DFT results

1. an O vacancy near the interface of SiO2 on the polar faces of Al0.25Ga0.75N, 4.7 Å into the amorphous SiO2 from interface 2, the N face, (000-1), of Al0.25Ga0.75N against SiO2, at a site bonded to 2 Si: HSE06 hybrid DFT (remark: one site in one model; a metastable level; its rebonding leaves an atom further out short of a bond; this method missed its lab check) defect transition level (+2/+1) above E$_{V}$ of Al$_{0.25}$Ga$_{0.75}$N 2.29 eV, CTL (+2/+1) depth below the Al$_{0.25}$Ga$_{0.75}$N CBM 1.43 eV, +2/+1 trap level above the valence band edge of amorphous SiO$_{2}$ 3.13 eV, (+2/+1) charge transition level below the CBM of amorphous SiO$_{2}$ 4.34 eV, defect transition level (+1/0) above E$_{V}$ of Al$_{0.25}$Ga$_{0.75}$N 0.68 eV, CTL (+1/0) depth below the Al$_{0.25}$Ga$_{0.75}$N CBM 3.04 eV